With r2SCAN ΔSCF on r2SCAN+rVV10 geometries, we obtain for a C atom (in C7H19HfN2O; bonded to 3 H and C; one of 2 alike) of the adsorbed product of the step O-Hf(NEtMe)3* + MeOH → O-Hf(NEtMe)2(OMe)* + HNEtMe (earlier: Hf(NEtMe)4 binds at O-H and loses NEtMe as HNEtMe) on silanol-terminated SiO2 (α-cristobalite, (101) face) with 4.9 single ≡Si–OH sites per nm² (coverage = 0.61/nm2) (remark: its lab check passed, but had no case like this; the product may have lower forms) a C 1s binding energy (referenced to the vacuum level of the adsorbate-free surface, calibrated to one measured line) of 289.65 eV.